Computed values

Fe8Co4SiGe3 (P-43m)
functional: DFT (PBEsol)
elastic constant C44: 143.0 GPa
maximum spin magnetic moment on a single atom: 2.706 μ_B
VRH Poisson's ratio: 0.326
speed of sound (longitudinal, polycrystalline): 6.358 km/s
v_t (polycrystal): 3.228 km/s
Θ_D (elastic): 484.0 K

MoW6Al (P4/mmm, No. 123)
functional: MACE-MPA-0 (machine-learned potential)
elastic constant C44: 99.29 GPa
VRH Poisson's ratio: 0.348
speed of sound (longitudinal, polycrystalline): 5.201 km/s
v_t (polycrystal): 2.513 km/s
Θ_D (elastic): 334.5 K

Cd3Hg2STe4 (R3m)
functional: Stillinger-Weber (force field)
elastic constant C44: 17.79 GPa
VRH Poisson's ratio: 0.312
speed of sound (longitudinal, polycrystalline): 3.293 km/s
v_t (polycrystal): 1.720 km/s
Θ_D (elastic): 180.6 K

InAl3Se4 (P63mc, No. 186)
functional: MACE-MPA-0+D3(BJ) (machine-learned potential)
elastic constant C44: 12.90 GPa
VRH Poisson's ratio: 0.272

Nb2PtAl3 (P63/mmc, No. 194)
functional: SevenNet-l3i5 (machine-learned potential)
elastic constant C44: 56.23 GPa
VRH Poisson's ratio: 0.337
speed of sound (longitudinal, polycrystalline): 5.609 km/s
v_t (polycrystal): 2.783 km/s
Θ_D (elastic): 370.3 K

TaMn3Pd12 (P4/mmm, No. 123)
functional: SevenNet-0 (machine-learned potential)
elastic constant C44: 59.05 GPa
VRH Poisson's ratio: 0.356
speed of sound (longitudinal, polycrystalline): 4.035 km/s
v_t (polycrystal): 1.910 km/s
Θ_D (elastic): 257.0 K

Ge2SnS2Te (P-3m1, No. 164)
functional: PET-OMAD-S (machine-learned potential)
elastic constant C44: 52.30 GPa
VRH Poisson's ratio: 0.266
speed of sound (longitudinal, polycrystalline): 4.343 km/s
v_t (polycrystal): 2.452 km/s
Θ_D (elastic): 286.6 K

CrPt4CoP (P4/mmm, No. 123)
functional: r2SCAN meta-GGA
remark: doubtful
elastic constant C44: 65.46 GPa
VRH Poisson's ratio: 0.334
speed of sound (longitudinal, polycrystalline): 4.563 km/s
v_t (polycrystal): 2.278 km/s
Θ_D (elastic): 311.2 K

WRuCoAl9 (R3, No. 146)
functional: PET-OMat-S (machine-learned potential)
elastic constant C44: 74.95 GPa
VRH Poisson's ratio: 0.345
speed of sound (longitudinal, polycrystalline): 5.945 km/s
v_t (polycrystal): 2.892 km/s
Θ_D (elastic): 394.7 K

Pb3CdSe4 (P4/mmm)
functional: GFN1-xTB (tight binding)
elastic constant C44: 14.15 GPa
VRH Poisson's ratio: 0.324
speed of sound (longitudinal, polycrystalline): 3.780 km/s
v_t (polycrystal): 1.931 km/s
Θ_D (elastic): 217.8 K

Co2Ag2GaSb (P-6m2, No. 187)
functional: MACE-MPA-0 (machine-learned potential)
elastic constant C44: 19.91 GPa
VRH Poisson's ratio: 0.372
speed of sound (longitudinal, polycrystalline): 4.030 km/s
v_t (polycrystal): 1.822 km/s
Θ_D (elastic): 245.0 K

InPS2 (R-3m, No. 166)
functional: MACE-MPA-0 (machine-learned potential)
elastic constant C44: 12.53 GPa
VRH Poisson's ratio: 0.340
speed of sound (longitudinal, polycrystalline): 4.891 km/s
v_t (polycrystal): 2.407 km/s
Θ_D (elastic): 281.6 K

UAg2Si2 (I4/mmm, No. 139)
functional: PET-OMat-S (machine-learned potential)
elastic constant C44: 53.39 GPa
VRH Poisson's ratio: 0.292
speed of sound (longitudinal, polycrystalline): 4.284 km/s
v_t (polycrystal): 2.322 km/s
Θ_D (elastic): 292.3 K

FeZn2Al6 (P-62m, No. 189)
functional: PET-OMat-S (machine-learned potential)
elastic constant C44: 25.79 GPa
VRH Poisson's ratio: 0.314
speed of sound (longitudinal, polycrystalline): 5.568 km/s
v_t (polycrystal): 2.898 km/s
Θ_D (elastic): 390.3 K

Co5Ni2Si2Ge2 (P3m1, No. 156)
functional: MACE-MPA-0 (machine-learned potential)
elastic constant C44: 52.15 GPa
VRH Poisson's ratio: 0.351
speed of sound (longitudinal, polycrystalline): 5.774 km/s
v_t (polycrystal): 2.763 km/s
Θ_D (elastic): 405.9 K

Sn9Si7 (P3m1, No. 156)
functional: SevenNet-l3i5 (machine-learned potential)
elastic constant C44: 15.09 GPa
VRH Poisson's ratio: 0.340
calculated Vickers hardness (empirical relation): 2.746 GPa
speed of sound (longitudinal, polycrystalline): 4.051 km/s
v_t (polycrystal): 1.994 km/s
Θ_D (elastic): 217.7 K

Ga3Al3N4P2 (P3m1, No. 156)
functional: PET-OMat-S (machine-learned potential)
elastic constant C44: 66.37 GPa
VRH Poisson's ratio: 0.262
calculated Vickers hardness (empirical relation): 10.77 GPa
speed of sound (longitudinal, polycrystalline): 7.354 km/s
v_t (polycrystal): 4.178 km/s
Θ_D (elastic): 576.2 K

La2PbZrO6 (R3)
functional: SevenNet-0 (machine-learned potential)
elastic constant C44: 32.93 GPa
VRH Poisson's ratio: 0.342
speed of sound (longitudinal, polycrystalline): 4.487 km/s
v_t (polycrystal): 2.199 km/s
Θ_D (elastic): 286.2 K

CdZn7Se8 (P3m1, No. 156)
functional: MACE-MPA-0 (machine-learned potential)
elastic constant C44: 19.48 GPa
VRH Poisson's ratio: 0.315
speed of sound (longitudinal, polycrystalline): 4.130 km/s
v_t (polycrystal): 2.145 km/s
Θ_D (elastic): 246.1 K

MnNiPt6 (I4/mmm, No. 139)
functional: MACE-MPA-0 (machine-learned potential)
elastic constant C44: 89.24 GPa
VRH Poisson's ratio: 0.356
speed of sound (longitudinal, polycrystalline): 4.398 km/s
v_t (polycrystal): 2.082 km/s
Θ_D (elastic): 283.6 K

Ba2NiAg3Si2 (P3m1, No. 156)
functional: MACE-MPA-0 (machine-learned potential)
elastic constant C44: 14.73 GPa
VRH Poisson's ratio: 0.323
speed of sound (longitudinal, polycrystalline): 3.549 km/s
v_t (polycrystal): 1.813 km/s
Θ_D (elastic): 208.2 K

Fe5Sn (P-3m1, No. 164)
functional: PET-OMat-S (machine-learned potential)
elastic constant C44: 53.02 GPa
VRH Poisson's ratio: 0.315
speed of sound (longitudinal, polycrystalline): 4.739 km/s
v_t (polycrystal): 2.461 km/s
Θ_D (elastic): 348.5 K

MoMnFeGa (F-43m, No. 216)
functional: DFT (PBEsol)
elastic constant C44: 125.8 GPa
VRH Poisson's ratio: 0.304
speed of sound (longitudinal, polycrystalline): 6.608 km/s
v_t (polycrystal): 3.505 km/s
Θ_D (elastic): 507.2 K

IrPt12Ga3 (P4/mmm)
functional: SevenNet-0 (machine-learned potential)
elastic constant C44: 41.95 GPa
VRH Poisson's ratio: 0.427
speed of sound (longitudinal, polycrystalline): 3.862 km/s
v_t (polycrystal): 1.379 km/s
Θ_D (elastic): 187.6 K